Crystal & Case & Functional & Remark & Net spin on all the Hf atoms [electrons] & Net spin on all the O atoms [electrons] & Net spin on all the Sn atoms [electrons] & Net spin on all the W atoms [electrons] \\
\hline
m-HfO$_{2}$ & tin–tungsten defect pair (Sn$_\text{Hf}$–W$_\text{Hf}$), spin-1/2 center with charge -1 and roughly C1 symmetry & r2SCAN on HSE06 geometries & this charge is never the stable one; may be spin-contaminated & -0.01 & -0.03 & -0.35 & 1.38 \\